First-principles data

DFT (PBEsol) gives a sheet of GaSe (+2% biaxial strain in its plane) a mean distance to the closest neighbouring atom of 2.467 Å, a vertical distance between the top and bottom atoms of 4.740 Å, a shortest Ga nearest-neighbour distance of 2.444 Å and a longest center-to-vertex distance in the Ga coordination polyhedron of 2.490 Å.
DFT (LDA) predicts that Sb2WO6 in Aea2 (-3% biaxial strain in the (001) plane, other dimensions held) has a mean distance to the closest neighbouring atom of 1.925 Å, a shortest W nearest-neighbour distance of 1.794 Å and a longest center-to-vertex distance in the W coordination polyhedron of 2.003 Å.